Simulation summary

crystal  symmetry  system  theory  remark  highest phonon wavenumber at q = 0 (without LO–TO splitting) [cm-1]
Hg1 Mn1 S1 Se1  Cm, #8  -  SevenNet-l3i5 (machine-learned potential)  without LO-TO splitting  261
In9 Ni5 Pd1  P31m, #157  -  DFT-PBEsol  without LO-TO splitting  230
Cd1 Ge1 O6 Te1  P312, #149  -  DFT-PBEsol  without LO-TO splitting  688
Al2 Ga2 N1 P3  P3m1, #156  -  PET-OMat-S (machine-learned potential)  without LO-TO splitting  573
Be2Br3I  Cm  -  MACE-MPA-0+D3(BJ) (machine-learned potential)  without LO-TO splitting  582
As1 N1 Sc2  R-3m, #166  -  MACE-MPA-0 (machine-learned potential)  without LO-TO splitting  335
Ba2 In1 Te4  P2$_{1}$/m, #11  -  PET-OMAD-S (machine-learned potential)  without LO-TO splitting  188
Mg3TeSe2  Immm  -  WC  without LO-TO splitting  261
Cu2 La2 Se5  P4$_{2}$/m, #84  -  DFT-PBEsol  without LO-TO splitting  210
LaScH2ClI3  P3m1  -  rVV10  without LO-TO splitting  1135
C3 Ta2 Ti2 W2  C2/m, #12  -  MACE-MPA-0 (machine-learned potential)  without LO-TO splitting  627
F6 Sr1 W1  R-3m, #166  -  MACE-MPA-0 (machine-learned potential)  without LO-TO splitting  591
NaN3  R-3m  -  DFT-PBEsol  without LO-TO splitting  2251
Be1 Hg1 Pb1 Se3  Cm, #8  -  MACE-MPA-0 (machine-learned potential)  without LO-TO splitting  415
TaW4Ru4  I4/mmm  -  DFT-PBEsol  without LO-TO splitting  242
Ba1 Hf1 N2 O8  P-3m1, #164  -  MACE-MPA-0+D3(BJ) (machine-learned potential)  without LO-TO splitting  948
Co1 Mo4 Ta1  Cmmm, #65  -  PET-OMat-S (machine-learned potential)  without LO-TO splitting  239
Ba1 Co1 F6  R-3m, #166  -  DFT-PBEsol  doubtful; without LO-TO splitting  606
Ag1 Bi2 Ca1  P4/nmm, #129  -  DFT (LDA)  without LO-TO splitting  176
Pd2 Pt7  P-62m, #189  -  EAM (force field)  without LO-TO splitting  175
Bi1 Br6 Cs1 Ge1  P312, #149  -  HISS  without LO-TO splitting  176
Ag1 Ba2 Pt3 Sn4  P-4m2, #115  -  PET-OMat-S (machine-learned potential)  without LO-TO splitting  158
Ga5 Lu1 Ni1  P4/mmm, #123  -  DFT-r2SCAN  without LO-TO splitting  243
Nb2 Pd1 Te4  C2/m, #12  -  DFT-r2SCAN  without LO-TO splitting  240
Ge1 O5 Sc2  C2/c, #15  ε_[010] = +2%, uniaxial  DFT-PBEsol  without LO-TO splitting  810
Mg1 Se6 Zn5  P3m1, #156  fixed MgZn$_{5}$S$_{6}$ cell  DFT-PBEsol  without LO-TO splitting  403
Co8 Mn1 W3  P-4m2, #115  -  SevenNet-l3i5 (machine-learned potential)  without LO-TO splitting  412
Ca2 S1 Sb2 Sr2  I4/mmm, #139  -  DFT-PBEsol  without LO-TO splitting  417
Ag1 Au1 O2  R-3m, #166  -  SevenNet-l3i5 (machine-learned potential)  without LO-TO splitting  487
Fe7Mn3  P3m1  -  MEAM (force field)  without LO-TO splitting  254
Ca2LuPd7P3  I-4m2  -  MACE-MPA-0 (machine-learned potential)  without LO-TO splitting  296
CaMgPH  R-3m  -  DFT-r2SCAN  without LO-TO splitting  1186